According to HSE06, lutetium replacing tantalum (Lu_{Ta}) in tantalum tetratelluride (TaTe4) in C2/c, No. 15 (substituted fraction x = 1/6) has a calculated HOMO-LUMO gap of 0.000 eV.
At the HSE06 level, Cs4BeAsP in R3m, No. 160 shows a Debye characteristic temperature from elastic data of 125.9 K.
According to EAM (force field), the (110) surface of Zr4PtCu in P4/mmm (7.0 Å film) has a surface energy per unit area of 1.6 J m-2.
At the r2SCAN+SOC level, neutral silicon on the rhodium site (Si_{Rh}) in YRhPtSi2 in I-4m2, No. 119 (25-atom cell, chemical potentials of the pure elements) (remark: doubtful: it includes the strain energy of another functional's geometry) shows a defect formation energy of 2.3 eV.
According to HSE06, the (010) surface of Ca2AuGe2 in C2/m, No. 12 (d_slab = 8.9 Å) has a D(E) averaged from about 0.2 eV below to about 0.2 eV above E_F of 0.266 states/eV per atom.
According to LDA, neutral sulfur on the tungsten site (S_{W}) (next to 6 Se) in W3MoS2Se6 in Cm, No. 8 (calculated in a cell of 24 atoms) (remark: doubtful) has a cell spin magnetic moment of 0.000 Bohr magnetons.
At the r²SCAN level, Cu substituting for Nb in NbO in Pm-3m (1 in 12) shows a substitutional energy of 2.6 eV.
According to TASK, Ti4C2PSe in P-6m2, No. 187 has a D(E) averaged from about 0.4 eV below to about 0.4 eV above E_F of 0.386 states/eV per atom.
According to r2SCAN+rVV10, a neutral vacant chlorine site (Va_{Cl}) in CaInClBr2 in Cmcm, No. 63 (30-atom cell, chemical potentials of the pure elements) has a defect formation energy of 4.3 eV.
At the HSE06 level, a neutral vacant chromium site (Va_{Cr}) in a sheet of Cu2CrS4 (calculated in a cell of 28 atoms) (remark: doubtful) shows an IP of 6.1 eV.
According to RS-DDH, BaN3Cl in P21/m, No. 11 has an optical absorption threshold at 10 per micron of 6.888 eV, a reflectivity at 589 nm of 8.157 %, a refractive index at 589 nm of 1.800, an absorption index k at 589 nm of 0.000, a refractive index at 193 nm of 2.325 and an absorption index k at 193 nm of 0.000.
At the LDA level, a neutral vacant hafnium site (Va_{Hf}) in Hf2RuAl3 in R-3m, No. 166 (24-atom cell, chemical potentials of the pure elements) (remark: doubtful: it includes the strain energy of another functional's geometry) shows a defect formation energy of 3.1 eV.
At the PBEsol level, BaAg2Ge2 in Fmmm, No. 69 shows a K_0 of 69 GPa.
According to r²SCAN, a neutral vacant oxygen site (Va_{O}) (site 3 of 4) in Sr3Al2Hf3O12 in R3, No. 146 (40-atom cell, chemical potentials of the pure elements) has a defect formation energy of 6.8 eV.
According to r²SCAN, a neutral Bi vacancy (next to 3 Au and 3 Cu) in AuCu3Sn2Bi2 in P3m1 (32-atom cell) has a mean radial shift ⟨Δr⟩ of the defect's first neighbours (negative if inward) of -0.013 Å and a displacement d_max of the most displaced host atom of 0.097 Å.
At the r²SCAN level, neutral rhodium on the aluminum site (Rh_{Al}) (site 5 of 6) in Ir3RhAl6 in P3m1, No. 156 (calculated in a cell of 30 atoms) shows a D(E) averaged from about 0.4 eV below to about 0.4 eV above E_F of 0.462 states/eV per atom.
According to TASK, L-Mg2NF has a calculated bandgap of 4.4 eV.
According to r²SCAN, IrPtCuAl in F-43m, No. 216 (remark: doubtful) has a D(E) averaged from about 0.4 eV below to about 0.4 eV above E_F of 0.374 states/eV per atom.
At the PET-MAD-S 1.6 (machine-learned potential) level, a neutral vacant barium site (Va_{Ba}) in BaNi2SnSb in P4/nmm, No. 129 (30-atom cell, chemical potentials of the pure elements) shows a defect formation energy of 3.5 eV.
At the BEEF-vdW level, the (110) surface of Sc3CoZn2 in P4/mmm, No. 123 (d_slab = 9.0 Å) (remark: doubtful: it includes the strain energy of another functional's geometry) shows a surface energy per unit area of 1.4 J m-2.
At the mTASK level, the (10-10) surface of Pt2Pd7 in P-62m (19.7 Å film) shows a work function φ of 4.9 eV.
At the HISS+SOC level, NbVMo2 in Fm-3m, No. 225 shows a D(E) averaged from about 0.2 eV below to about 0.2 eV above E_F of 0.498 states/eV per atom and an average v_F of 8.103 10⁵ m/s.
According to LDA, the (100) surface of SrCo2Ga2 in I4/mmm, No. 139 (d_slab = 6.2 Å) has a net spin moment of 0.3 μ_B/atom.
At the r²SCAN level, V5W4 in I4/mmm, No. 139 shows a mean atomic volume of 14 Å3/atom.